Simulation summary

Formula; Space group; Functional; Electron occupation of the 5p subshell per barium atom; Centroid of the occupied Ba 5p PDOS (E_VBM = 0) [eV]; Electron occupation of the 4s subshell per arsenic atom; Centroid of the occupied As 4s PDOS (E_VBM = 0) [eV]; Electron occupation of the 4p subshell per arsenic atom; Centroid of the occupied As 4p PDOS (E_VBM = 0) [eV]
Ba4As2IBr; P2/m; r2SCAN+rVV10; 6.0; -12.93; 1.8; -8.31; 5.0; -0.37